Simulation summary

tetragonal K5Te3 [I4/m] by r²SCAN -> elastic shear modulus 10 GPa, modulus of elasticity 25 GPa
monoclinic Cs2BeO2 [P2_1/c] by r²SCAN -> elastic shear modulus 7 GPa, modulus of elasticity 20 GPa
K6Na2MnW6O24·12H2O [R-3m] by r2SCAN+U+rVV10 -> elastic shear modulus 12 GPa, modulus of elasticity 33 GPa
trigonal BaCa2O3 [P-3m1] by r²SCAN -> elastic shear modulus 58 GPa, modulus of elasticity 146 GPa
monoclinic Ba5Bi2O2 [C2/m] by r2SCAN+rVV10 -> elastic shear modulus 15 GPa, modulus of elasticity 38 GPa
tetragonal TmPd5As [P4/mmm] by r²SCAN -> elastic shear modulus 55 GPa, modulus of elasticity 148 GPa
orthorhombic LaPt2Ga5 [Immm] by r²SCAN -> elastic shear modulus 44.6 GPa, modulus of elasticity 117 GPa
orthorhombic Mn3Zn11 [Immm] by r²SCAN -> elastic shear modulus 52 GPa, modulus of elasticity 131 GPa
tetragonal Na4OBr2 [I4/mmm] by r²SCAN -> elastic shear modulus 17 GPa, modulus of elasticity 43 GPa
rhombohedral Mg2NCl [R-3m] by r²SCAN -> elastic shear modulus 55 GPa, modulus of elasticity 136 GPa
tetragonal Ca4As2S [I-42d] by r2SCAN+rVV10 -> elastic shear modulus 31 GPa, modulus of elasticity 78 GPa
Sr3Ru2O7 [I4/mmm] by r²SCAN -> elastic shear modulus 81 GPa, modulus of elasticity 207 GPa
trigonal Ti2N [P-31m] by r²SCAN -> elastic shear modulus 104 GPa, modulus of elasticity 267 GPa
monoclinic HgCdO2 [C2/m] by r2SCAN+rVV10 -> elastic shear modulus 23 GPa, modulus of elasticity 62 GPa
hexagonal Mn4SnSb3 [P-6m2] by r²SCAN -> elastic shear modulus 34 GPa, modulus of elasticity 85 GPa
tetragonal Zn2SnS4 [I-42m] by r2SCAN+rVV10 -> elastic shear modulus 26 GPa, modulus of elasticity 64 GPa